When As₂B₃GaN₂ in #156 is calculated with rev-vdW-DF2, the E_f is 0.45 eV atom⁻¹. We ran revPBE+D3(BJ) on ordered AlP₀.₅As₀.₅ in #198 (remark: doubtful: it includes the strain energy of another functional's geometry) and found that its E_f is -0.31 eV atom⁻¹.